{"formula": "SiGe (F-43m) with Mg on 6.25% of the Ge sites (1.5×10²¹ cm⁻³)", "case": "ordered alloy, periodic array of neutral dopants, at the undoped r2SCAN lattice, no spin-orbit coupling", "xc": "TASK on r2SCAN geometries", "remark": "not checked against measurements", "shift on doping of the lowest level into which the valence band edge splits [eV]": -0.828, "spectral weight of the lowest level into which the valence band edge splits [%]": 22, "shift on doping of the second-lowest level into which the valence band edge splits [eV]": 0.477, "spectral weight of the second-lowest level into which the valence band edge splits [%]": 75}
{"formula": "crystalline silicon (Fd-3m) doped to 1.5×10²¹ cm⁻³ with substitutional magnesium (3.12 atomic percent)", "case": "periodic charge-neutral doping, pristine r2SCAN lattice constants, SOC not included", "xc": "HSE06 on r2SCAN geometries", "remark": "not checked against measurements; its carriers are neither clearly free nor bound; the valence band edge is ill-defined", "shift on doping of the lowest level into which the valence band edge splits (minority spin) [eV]": -0.542, "spectral weight of the lowest level into which the valence band edge splits (minority spin) [%]": 44, "shift on doping of the second-lowest level into which the valence band edge splits (minority spin) [eV]": 0.897, "spectral weight of the second-lowest level into which the valence band edge splits (minority spin) [%]": 51}
{"formula": "F-43m 3C-SiC with Ti impurities filling 3.12% of the C sites (N_Ti = 1.5×10²¹ cm⁻³)", "case": "ordered neutral dopants, r2SCAN lattice parameters of the pristine host, site symmetry 3m, spin-orbit coupling neglected", "xc": "TASK on r2SCAN geometries", "remark": "not checked against measurements", "shift on doping of the lowest level into which the valence band edge splits [eV]": -0.254, "spectral weight of the lowest level into which the valence band edge splits [%]": 76, "shift on doping of the second-lowest level into which the valence band edge splits [eV]": 1.048, "spectral weight of the second-lowest level into which the valence band edge splits [%]": 13}
{"formula": "Cl-doped MgZnO2 (Pmc2₁) with 1.56% of the O sites replaced by Cl (6.6×10²⁰ cm⁻³)", "case": "ordered alloy, periodic array of neutral dopants, site beside 2 Mg and 2 Zn, at the undoped r2SCAN lattice, site symmetry m, no spin-orbit coupling", "xc": "LAK on r2SCAN geometries", "remark": "not checked against measurements; another form is close in energy, and other methods may prefer it", "shift on doping of the lowest level into which the valence band edge splits [eV]": -0.052, "spectral weight of the lowest level into which the valence band edge splits [%]": 32, "shift on doping of the second-lowest level into which the valence band edge splits [eV]": 0.021, "spectral weight of the second-lowest level into which the valence band edge splits [%]": 58}
{"formula": "heavily doped Si (Fd-3m) with Mg substituting for 0.781% of the host atoms (3.9×10²⁰ cm⁻³)", "case": "periodic charge-neutral doping, pristine r2SCAN lattice constants, SOC not included", "xc": "LAK on r2SCAN geometries", "remark": "not checked against measurements; its carriers are neither clearly free nor bound; the valence band edge is ill-defined", "shift on doping of the lowest level into which the valence band edge splits (majority spin) [eV]": -0.277, "spectral weight of the lowest level into which the valence band edge splits (majority spin) [%]": 33, "shift on doping of the second-lowest level into which the valence band edge splits (majority spin) [eV]": 0.182, "spectral weight of the second-lowest level into which the valence band edge splits (majority spin) [%]": 66}
{"formula": "P6₃mc phase of ZnO with 1.39% of its oxygen atoms replaced by hydrogen (5.9×10²⁰ cm⁻³)", "case": "periodic charge-neutral doping, pristine r2SCAN lattice constants, SOC not included", "xc": "LAK on r2SCAN geometries", "remark": "not checked against measurements", "shift on doping of the lowest level into which the valence band edge splits [eV]": -0.277, "spectral weight of the lowest level into which the valence band edge splits [%]": 11, "shift on doping of the second-lowest level into which the valence band edge splits [eV]": 0.009, "spectral weight of the second-lowest level into which the valence band edge splits [%]": 83}
{"formula": "P63mc GaN containing 1.2×10²¹ cm⁻³ of Mn_Ga substitutional defects (2.78% of Ga sites)", "case": "ordered neutral dopants, r2SCAN lattice parameters of the pristine host, site symmetry 3m, spin-orbit coupling neglected", "xc": "LAK on r2SCAN geometries", "remark": "not checked against measurements", "shift on doping of the lowest level into which the valence band edge splits (majority spin) [eV]": -0.103, "spectral weight of the lowest level into which the valence band edge splits (majority spin) [%]": 81, "shift on doping of the second-lowest level into which the valence band edge splits (majority spin) [eV]": 1.261, "spectral weight of the second-lowest level into which the valence band edge splits (majority spin) [%]": 15}